Simulation summary

the Ni3Si (100) surface [I4/mmm] (film 7.0 angstroms in thickness) was studied in r2SCAN, where its work function equals 4.76 eV.
Within HSE06, LiIrSn4 [Fmmm] is found to have a density of states within about 0.4 eV of the Fermi energy of 0.177 states/eV per atom.